Calculated properties

HfTiPd4Al2 (P-6m2), Si substituting for Al, 1 in 8
functional: HSE
energy of substitution: 0.11 eV

tetragonal TaTe₄ (No. 124), Nb-for-Ta substitution (NbTa), 1 in 8
functional: r²SCAN
cell parameter a: 6.626 Å
c: 6.927 Å
average distance from the dopant site to its 8 nearest neighbors: 2.903 Å
relative change in volume per atom: 0.008 %

hexagonal Zr₃Mn₃Ge₂Si (No. 189)
functional: PBEsol+DMFT
calculated band gap: 0.00 eV

Ti3SnC (Cmcm), neutral Sn-on-C antisite, 30-atom cell
functional: HISS
remark: doubtful: the average over energy may be far from the value at the Fermi level itself, and can even change the other way
N(E) within ~0.4 eV of EF: 0.444 states/eV per atom